crystal	system	functional	remark	E − E(AbbA BaaB) [meV per unit cell]
a bilayer of GaSe-type GaInS2 (S-In-Ga-S from the bottom) on GaSe in AbbA AccA stacking	sites lettered from the bottom, anions in capitals, strained to a common lattice	HSE06-D3(BJ) on r2SCAN+rVV10 geometries	not checked against measurements; sensitive to the layer spacing, which this method didn't relax	101.96